Compound  Symmetry  Case  Theory  Remark  Substitution energy E_sub [eV]
rhombohedral InGa3P4  No. 160  Hg at the Ga position (Hg_Ga) (site 3 of 3), +3% equibiaxial strain in (0001) ∥ cubic {111}, replacing 1 in every 12  PET-OMat-S (machine-learned potential)  -  1.56
rhombohedral HfZrCN  No. 160  Ti at the Hf position (Ti_Hf), sublattice concentration 1/7  GGA-PBE  -  0.43
alpha-Si3N4  P31c  O substituting for N (site 4 of 4), 1 in 16  MACE-MPA-0+D3(BJ) (machine-learned potential)  -  -1.80
TaSiC2  P63mc  Al substituting for Si, 1 in 8  GGA-PBE  -  -0.35
CsCl-type ruthenium aluminide  -  Ge at the Al position (Ge_Al), sublattice concentration 1/16  GGA-PBEsol  -  0.26
orthorhombic Ir2NbVO8  No. 47  Cl at the O position (Cl_O) (next to 1 Ir and 2 Nb), sublattice concentration 1/16  r²SCAN  doubtful: it includes the strain energy of another functional's geometry  3.91
InScGa2O6  R3  Al substituting for Sc, 1 in 4  AM05  doubtful: it includes the strain energy of another functional's geometry  1.55
hexagonal tantalum diboride  -  Hf at the Ta position (Hf_Ta), +0.75% biaxial strain in the (0001) plane, 1/8 doping  GGA-PBE  -  -1.10
cubic selenium (Se)  No. 221  S on a lattice site (S_Se), sublattice concentration 1/64  GGA-PBEsol  doubtful  0.43
C15 HfW2  Fd-3m  Re substituting for W, 1 in 16  MACE-MPA-0 (machine-learned potential)  -  -0.41
rhombohedral Ga5AlAs6  No. 146  Si at the As position (Si_As) (site 3 of 4), sublattice concentration 1/12  r²SCAN  -  1.78
Sb2STe2  -  Zn at the Sb position (Zn_Sb) (5-fold site) in a sheet, sublattice concentration 1/12  GGA-PBE  -  0.30